SrMnSO6 [P312] was studied in r2SCAN meta-GGA, where its calculated band gap equals 1.93 eV.

orthorhombic HoSCl [No. 59] (+0.75% uniaxial strain along [001]) was studied in SevenNet-0+D3(BJ) (machine-learned potential), where its energy relative to the unstrained cell equals 0.109 meV/atom and its uniaxial stress, positive in tension equals 0.174 GPa.

Within DFT (PBEsol), tetragonal Zr₁₂Cu₃Ni [No. 139] is found to have a lowest optical phonon at the zone centre (negative if imaginary) of 58.80 cm⁻¹.

Lu2ScAlO6 [C2/m] was studied in CAM-B3LYP, where its calculated band gap equals 8.75 eV.

Within HSE06 hybrid DFT, cubic Ag₁₅P₄S₁₆Cl₃ [No. 220] (-3% biaxial strain in the (110) plane) is found to have a calculated band gap of 2.49 eV.

Within HSEsol+SOC, monoclinic La₈Sb₃As₂S₃ [No. 12] (-1% uniaxial strain along [001]) is found to have a calculated band gap of 0.00 eV.

C22H18O2 [P-1] (at 1 GPa) was studied in rev-vdW-DF2 (remark: doubtful), where its hole mass (harmonic mean over directions) equals 3.427 m_e.

Within DFT (PBEsol), rhombohedral LiBi₂NbO₆ [No. 146] (R3 order with 50% unlike pairs) is found to have a volume of 12.9 Å³/atom.

rhombohedral Sb₃S₄ [No. 166] was studied in rVV10 (remark: without LO-TO splitting), where its top optical phonon equals 237 cm-1.

Within HSE12, Ag8In3Sn [R3m] (+3% uniaxial strain along [0001]) is found to have an energy relative to the unstrained cell of 4.377 meV/atom and a uniaxial stress, positive in tension of 2.383 GPa.

Within PET-OMat-S (machine-learned potential), tetragonal La₂CoNiCu₂Si₄ [No. 99] (-1.5% biaxial strain in the (110) plane) is found to have an energy relative to the unstrained cell of 3.870 meV/atom and a mean in-plane stress, positive in tension of -2.495 GPa.

tetragonal NaF₅ [No. 141] was studied in r2SCAN meta-GGA, where its density equals 2.543 g/cm³, its mean distance to the nearest neighbour equals 1.794 Å, its lattice constant a equals 5.510 Å, its lattice constant c equals 10.15 Å and its mean distance from the Na site to its 12 nearest neighbours equals 2.706 Å.

orthorhombic Co₂PtTiGe [No. 38] (at 6 GPa) was studied in r2SCAN meta-GGA, where its density of states within about 0.4 eV of the Fermi level equals 0.636 states/eV per atom and its largest spin moment on one atom equals 1.490 μB.

cubic Mg₂RuH₆ [No. 225] (at 6 GPa) was studied in HSE06 hybrid DFT, where its volume equals 7.4 Å³/atom.

Within DFT-LDA, rhombohedral Hf₂PtTe₆ [No. 148] is found to have a calculated band gap of 0.00 eV.

Within TM, LaIrSiP [P4/nmm] is found to have an energy of formation of -1.21 eV/atom.